According to PET-MAD-S 1.6 (machine-learned potential), a 2D slab of ordered GaTe0.5Se0.5 has a mean 2D Young's modulus of 62.97 N/m. According to r2SCAN, a 2D slab of lead dichloride has a mean 2D Young's modulus of 16.31 N/m. According to PBE, a 2D slab of C5Si3 (remark: doubtful) has a mean 2D Young's modulus of 183.2 N/m. At the PBEsol level, a 2D slab of AlHS2 shows a mean 2D Young's modulus of 79.21 N/m. According to PBEsol, a sheet of Al6Te3SeS2 has a mean 2D Young's modulus of 64.81 N/m. According to SevenNet-0 (machine-learned potential), a 2D slab of AlB3N4 has a mean 2D Young's modulus of 130.6 N/m. According to MACE-MPA-0 (machine-learned potential), a 2D slab of BaF2I2Sr has a mean 2D Young's modulus of 34.08 N/m. According to MACE-MPA-0+D3(BJ) (machine-learned potential), a 2D slab of BiSb2ScTe6 has a mean 2D Young's modulus of 49.76 N/m and a ΔE_mix vs. isostructural 2D BiSbTe3 and 2D ScSbTe3 of 5.055 meV/atom.